DFT results

crystal	space group	system	theory	H2O adsorption energy with the functional used in this calculation [eV]
β-MoMgO4	C2/m, no. 12	(110)-oriented surface	r2SCAN	-0.67
CdSb2	I4_122, no. 98	(110)-oriented surface	r²SCAN+rVV10	-0.59
stannite ZnCu2SiTe4	-	(001)-oriented surface	r²SCAN+rVV10	-0.46
Hg2AgBSe4	I-4, no. 82	(110)-oriented surface, slab: large	r²SCAN+rVV10	-0.68
O3-ScNaO2	-	(10-14)-oriented surface	r2SCAN	-0.68